- dissociation of adsorbed CH$_2$CH$_2$CHC into adsorbed CHCH$_2$CHC and H on Ir(211): rev-vdW-DF2 (remark: not checked against measurements) energy change of the surface reaction, each species adsorbed on its own -0.30 eV
- amorphous TiO$_2$ with 4.1 OH/nm², reaction MoCl5 → MoCl4* + Cl* at a full inhibitor layer of butanethiol (bound by BuSH + OH* → C4H9S* + H2O; 2.7 per nm²), less one molecule per cell,, 1.46 nm² cell: HSE06-D3(BJ)//r2SCAN+rVV10 (remark: not checked against measurements; one patch of a glass that a learned potential made) final-state energy with products adsorbed, relative to reactants at infinite separation -1.85 eV
- reaction of adsorbed Al(CH3CH(CH2)CH3)2 with adsorbed RhCl3 to give adsorbed Al(CH3CH(CH2)CH3)2Cl and RhCl2 on the Al/Rh-terminated (110) surface of RhAl: rev-vdW-DF2 (remark: this method puts whole depositions too far uphill; an adsorbate has partly split) energy change of the surface reaction, each species adsorbed on its own -0.89 eV
- dissociation of adsorbed MoOBr$_2$ into adsorbed MoOBr and Br on Mo(111): optB88-vdW//rev-vdW-DF2 (remark: this method puts whole depositions too far uphill) energy change of the surface reaction, each species adsorbed on its own -0.29 eV